Calculated properties

When a (0001) slab of Zn4Cu2Mg (R-3m, no. 166) (thickness t = 18.5 Å) is calculated with r²SCAN+D3(BJ)-ATM, the work function is 3.85 eV. We ran DFT-PBEsol on a (100) slab of Al2Ir2La (P4/nmm, no. 129) (thickness t = 10.7 Å) and found that its surface energy is 1.69 J/m².